* 2H-tungsten diselenide (P63/mmc), Zn substituting for W (ZnW), dopant-favourable growth limit, (Δμ_Zn, Δμ_W) = (-1.66, -1.83) eV with respect to the elements: r2SCAN+rVV10 with HSE06 band edges (remark: a lower state may be missing; not checked against measurements) formation energy with Fermi level at valence band top (charge -3) 6.99 eV
* cubic ruthenium aluminide (RuAl) (Pm-3m), freestanding (110) thin film (t = 1.05 nm), 5-layer slab: PBEsol on rescaled r2SCAN geometries (remark: functionals differ widely on its moments) density of states at the Fermi level 0.960 states/(eV atom)
* [Zn(SO4)(H2O)5] (solvent: water), octahedral, singlet, ligand bound by 1 sulfuryl O; ligand, in any protonation state: sulfate: ωB97M-V/SMD//B3LYP-D4 with 12 explicit outer waters total intrinsic atomic orbital charge on the outer waters 0.15 e
* amorphous indium gallium zinc oxide with an atomic ratio of In:Ga:Zn = 1:2:1, Zn atom (bonded to 4 O; 2.70 Å from the defect) at an O vacancy (charge +2; the missing O was bonded to 3 Ga; nearest metals Ga at 2.0 Å, Ga at 2.1 Å, Ga at 2.2 Å, Zn at 2.7 Å and Zn at 3.1 Å): r²SCAN (remark: such values missed their lab check; a learned potential made the glass) quadrupole coupling C_Q of ⁶⁷Zn 35.2 MHz, field-gradient asymmetry η 0.38
* a-Si3N4 with an areal density of 4.3 per nm² for NH2 and 4.3 per nm² for NH, reaction Ta(NtBu)(NMe2)3 → TaC10H27N4* (in which the surface's N-Si bond parts; Ta(NtBu)(NMe2)3 = (tert-butylimido)tris(dimethylamido)tantalum), simulation cell cross-section 1.16 nm²: r2SCAN+rVV10 (remark: not checked against measurements; its edge-sharing tetrahedra may be unusually reactive; one patch of a glass that a learned potential made; other bonds change too; the slab has a lower form) reaction energy (from the separated reactants to the adsorbed products) -1.62 eV
* RuH2(PF3)3_ads → RuH(PF3)3_ads + H_ads step on the Ru/Si-terminated surface of CsCl-type RuSi(110): rev-vdW-DF2 Ru-H distance in the transition state (breaking bond) 2.24 Å, magnitude of the transition state's imaginary frequency (rigid slab) 351 cm-1, net Bader charge on the adsorbate in the transition state -0.36 e, zero-point correction to the forward barrier -0.05 eV
* MgCp2 adsorbed on Mo(110), with half a layer of O in threefold hollows (2×1), coverage 0.89 per nm², intact: r2SCAN+rVV10 (remark: partly dissociated, with a bond stretched by over 18%) shortest bond from adsorbate C to surface Mo 2.40 Å, shortest bond from adsorbate H to surface Mo 2.12 Å, shortest bond from adsorbate Mg to surface O 2.05 Å, largest change in Mg-C bond length on adsorption 1.309 Å, largest change in C-C bond length on adsorption -0.046 Å, largest change in C-H bond length on adsorption 0.024 Å
* an intermediate of the gas-phase ligand exchange MoOF4 + AlH(CH3)2 → MoH(O)F3 + Al(CH3)2F, singlet, with both the old and the new bonds: r2SCAN-D4//ωB97X-D3(BJ) (ωB97X-V for some structures) (remark: not checked against measurements) enthalpy at 298 K relative to the separated reactants -141.8 kJ/mol
* Si(100)-(2×1) with H-Si-Si-H surface dimers (one H per dimer atom), reaction Ru(dmbd)(CO)3 → Ru(dmbd)(CO)2* + CO (Ru(dmbd)(CO)3 = tricarbonyl(2,3-dimethylbutadiene)ruthenium), simulation cell cross-section 1.18 nm²: r2SCAN+rVV10 Ru-C distance at the transition state (a bond that the reaction breaks) 3.22 Å, lower bound on the transition state's imaginary frequency 30 cm-1, zero-point correction to the transition-state energy (relative to the separated reactants) -0.05 eV
* HF-induced splitting of GaCl2(H2O)-AsH2 (GaAs model cluster) at its Ga–As bond under aqueous conditions, microsolvated by 3 extra waters, 1 mol/L etchant, metal binds the entering ligand first: ωB97M-V/C-PCM//B3LYP-D4 (remark: this method missed its lab check; includes the metal's uptake of water; the metal may hold too few waters) Gibbs energy of the reactant complex relative to the separated reactants (25 °C) 5.5 kJ/mol, Gibbs energy of the first transition state relative to the separated reactants (Ga-F forms and H transfer, 25 °C) 30.6 kJ/mol, Gibbs energy of the first intermediate relative to the separated reactants (with the bond whole and a new group other than water on the metal, 25 °C) 4.1 kJ/mol, Gibbs energy of the second transition state relative to the separated reactants (H transfer, 25 °C) 59.3 kJ/mol, Gibbs energy of the second intermediate relative to the separated reactants (with the bond whole and a new group other than water on the metal, 25 °C) 8.5 kJ/mol, Gibbs energy of the product complex relative to the separated reactants (25 °C) -11.1 kJ/mol
* zinc-blende gallium arsenide, vacant Ga site (VGa), charge 0, spin 3/2, about C3v symmetry, nucleus: Ga with 4 As at 2.45 to 2.47 Å, 4.63 Å from the atom with the most spin, mean of 6 alike: DD-PBE0 on HSE06 geometries (remark: the isotropic part lacks core polarization) isotropic ⁶⁹Ga hyperfine coupling a -6.40 MHz, axial ⁶⁹Ga hyperfine coupling b (A∥ = a + 2b) 2.42 MHz
* clean Cu(111) surface, Cl atom (bonded to B) of intact adsorbed BCl2, areal coverage of 1.14 per square nanometer: RPBE ΔSCF on r2SCAN+rVV10 geometries (remark: not checked against measurements) core-level Cl 2p3/2 binding-energy shift (relative to Cl bonded to H in gaseous HCl, after adding the adsorbate-free surface's work function) -3.69 eV